First-principles data

We ran r²SCAN on the (011) surface of PrFeOS2 in Pbcm and found that its surface energy is 0.69 J/m^2. When BaCu2As4 in #139 is calculated with r2SCAN+rVV10, the maximum phonon frequency ω_max at the Gamma point (no NAC) is 269 cm^-1, the min. optical phonon freq. is 48 cm^-1 and the frequency of Ba vibrating in phase with its periodic images is 54 cm^-1. When LiTl2GaF6 in #225 is calculated with r²SCAN, the magnetic moment is 0.00 μB per atom. We ran r2SCAN, from the optical spectrum on Ac4AsS3 in #12 and found that its ωp,intra is 4.88 eV. When Sr2LaBiAlO4 in #129 is calculated with GGA-PBEsol, the shear modulus is 48 GPa and the Young modulus is 120 GPa. When GaGe2Si4As in #160 is calculated with r²SCAN, the enthalpy of formation is -0.09 eV per atom. When K2Hg3NiO6 in #148 (temperature: 300) is calculated with Boltzmann equation in PET-MAD, on a structure that the potential relaxed and DFT didn't, the direction-averaged lattice thermal conductivity at room temperature from the phonon BTE with a machine-learning interatomic potential is 2.04 W/(m·K), the lattice contribution to the thermal conductivity at room temperature, maximum over all directions (Boltzmann transport, machine-learnt potential) is 3.37 W/(m·K), the MLIP-BTE phonon thermal conductivity at room temperature, minimised over all directions is 1.38 W/(m·K), the highest-to-lowest directional ratio of lattice thermal conductivity κl at room temperature obtained by solving the BTE with a machine learning potential (MLP) is 2.45, the mean lattice contribution to the thermal conductivity at room temperature with all elements monoisotopic (Boltzmann equation, machine-learnt potential) is 2.06 W/(m·K) and the average fractional linewidth Γ/ω at room temperature from the phonon BTE with an ML potential is 2.69 %. We ran a model fitted to full electron-phonon transport (PBEsol, on bands fitted to HSE06's, with spin-orbit coupling) on Cu2AuTaTe4 in #111 (carriers: holes) and found that its highest direction-averaged hole power factor (PF), modeled by a fit to full matrix elements is 33 μW/(cm K²). When ZnBe3Te4 in P-43m is calculated with Slack's formula on r2SCAN's elastic constants, the lattice thermal conductivity estimated with the Slack equation at room temperature is 7.9 W/(m·K). When Sr4TiTa3O12 in #123 is calculated with r²SCAN, the shear modulus is 99 GPa and the Young modulus is 252 GPa. We ran r²SCAN on Ca16Si14BAsN32 in #3 and found that its magnetic moment is 0.00 μB per atom. We ran r2SCAN+U on Tl2NiMnO6 in #146 and found that its shear modulus is 72 GPa and its Young modulus is 186 GPa. When Be2GeSe4 in #82 is calculated with r2SCAN+rVV10, the bulk modulus B is 59 GPa. When Au2In3 in #164 is calculated with linear response in r2SCAN, the total EPC strength is 0.79. When Bi2S5 in #5 is calculated with r2SCAN+D4, the average volume per atom is 27.1 Å³/atom. When Mg5Sn3(CN2)2N6 in R-3m is calculated with r²SCAN, the shear modulus is 51 GPa and the Young modulus is 137 GPa.